Calculations on U4Te3O4 [I4/mmm, #139] (+4.5% uniaxial strain along [001]) with PBEsol+U (remark: doubtful) yield a density of states within about 0.4 eV of the Fermi energy of 0.647 states/eV per atom and a spin polarization near EF of 88.12 %.

Calculations on Y2C electride (+1.5% biaxial strain in the (10-10) plane, other dimensions held) with BEEF-vdW yield a density of states within about 0.2 eV of the Fermi energy of 0.907 states/eV per atom, a Fermi velocity averaged over the Fermi surface of 2.100 10⁵ m/s, a strain energy per atom of 4.525 meV per atom and an avg. in-plane stress (+ = tension) of 2.046 GPa.

Calculations on HfFeAl5 [P4/mmm] with HSE (remark: doubtful: it includes the strain energy of another functional's geometry) yield a heat of formation of -0.2 eV atom⁻¹.

With DFT-LDA, we obtain for C6HI2N3O6 [C2, #5] (remark: doubtful) an average electron effective mass of 4.65 mₑ.